Simulation summary

crystal  symmetry  case  lab value  method  remark  result
NbIr<sub>2</sub>  C2/m  -  -  PBEsol  -  DOS near E<sub>F</sub> (about ±0.2 eV) 0.919 states/eV per atom; shear modulus (VRH average) 124.4 GPa; Young's modulus E in the Hill approximation 327.9 GPa; Poisson's ratio (Voigt–Reuss–Hill average) 0.318; longitudinal acoustic velocity (polycrystalline average) 5.160 km s⁻¹; S-wave velocity of the polycrystalline material 2.664 km s⁻¹
RbFeO<sub>6</sub>I  P312  -  -  HSE06  doubtful: two programs disagree under PBEsol  cell volume per atom 15 Å³ per atom
CdSe  P4<sub>2</sub>/mnm  +4.5% equibiaxial strain in (100)  unstrained CdSe (hexagonal, P63mc): band gap 1.74 eV  r2SCAN  -  calculated smallest valence-to-conduction band gap at the same k-point 0.926 eV
double perovskite Cs<sub>2</sub>NaInBr<sub>6</sub>  -  -  -  PBEsol  -  electron effective mass m* 0.31 mₑ
Si<sub>5</sub>S<sub>6</sub>  C2/m  uniaxial [100] strain of +0.8%  -  PBEsol  -  cell volume per atom 17 Å³ per atom
FeCo<sub>3</sub>Pd  P-1  uniaxial [010] strain of +1%  -  PBEsol  -  distance from Fe to its farthest first-shell neighbor 2.668 Å; average transverse strain -0.323 %
Sc2FeRu3C2P2  Cm  -  -  PBEsol+DMFT  -  highest long-lived on-site d-electron moment in the paramagnetic (PM) phase 0.185 μB; highest instantaneous on-site magnetic moment of the d electrons 1.712 μB; quasiparticle mass enhancement factor m*/m<sub>b</sub> 1.154
CaNi<sub>2</sub>Pd<sub>2</sub>Pb<sub>6</sub>  Amm2  -  -  PBEsol  -  lowest optical-branch frequency at the BZ center (negative for an imaginary mode) 33.30 cm⁻¹
ScNbO4  Cmmm  -1.6% uniaxial strain along [100]  -  PBEsol  -  a-axis lattice constant 6.541 Å; lattice constant b 6.828 Å; c-axis lattice parameter 3.128 Å; density 4.798 g/cc; mean NN distance 1.981 Å; min. O–1NN distance 1.931 Å
C26H12Br4GaS14  P21/m  -  -  r²SCAN+D3(BJ)  -  min. Br–1NN distance 2.331 Å; distance from Br to its farthest first-shell neighbor 2.343 Å
PtNi<sub>2</sub>Ge  I-4m2  -  -  MS-PBEl  -  DOS near E<sub>F</sub> (about ±0.2 eV) 0.751 states/eV per atom; average band velocity magnitude at E<sub>F</sub> 3.501 10⁵ m/s
EuOBr  P4/nmm  uniaxial [001] strain of +1.6%  -  rev-vdW-DF2+SOC  -  DOS near E<sub>F</sub> (about ±0.2 eV) 1.753 states/eV per atom; largest single-site spin moment (m<sub>max</sub>) 6.033 μB; highest atom-resolved orbital moment m<sub>L</sub> in absolute value 1.115 μB
Ga3B5N5P3  P3m1  -  -  rev-vdW-DF2  -  calculated bandgap energy 0.0 eV
AuCuIn<sub>2</sub>Bi<sub>4</sub>  P3m1  +0.5% equibiaxial strain in (0001)  -  r2SCAN  -  a-axis lattice constant 4.550 Å; c-axis lattice parameter 12.31 Å; density 9.972 g/cc; mean NN distance 2.925 Å; min. In–1NN distance 2.898 Å; distance from In to its farthest first-shell neighbor 3.471 Å
TaCu  R-3m  -  -  AM05  doubtful: it includes the strain energy of another functional's geometry  total energy with respect to the CsCl structure type 82.97 meV atom⁻¹
Hf<sub>2</sub>Ni<sub>2</sub>AlAs  I-42d  uniaxial [001] strain of +2%  -  DD-r²SCANH  -  calculated smallest valence-to-conduction band gap at the same k-point 0.828 eV